First-principles data

r2SCAN+rVV10 shifted to the HSE06 gap gives C11H12N4O (C2/c) a refractive index (589 nm, nearly ⊥ bc plane) of 1.84, a refractive index nb at 589 nm of 1.85 and a refractive index at 589 nm at 7° to the c axis of 1.91.
r2SCAN shifted to the HSE06 gap gives Am1 C2 O6 Rb1 (C2/c) a refractive index at 589 nm at 19° to the c axis of 1.61, a n(589 nm) at 40° from the a axis of 1.72 and a refractive index nb at 589 nm of 1.72.